Task: estimate the r²SCAN result for Y3PSe2 (#164) (lattice parameters set to Y3PS2 values).
Answer: electrical resistivity at 300 K 18 μΩ-cm